* InAlPSb in P3m1, (11-20) facet, thickness t = 6.5 Å: PBE CBM depth below vacuum 4.31 eV